r2SCAN+D3(BJ) gives MoReS<sub>4</sub> (molybdenum rhenium sulfide) in Pm a mean spacing of the layers of 6.114 Å.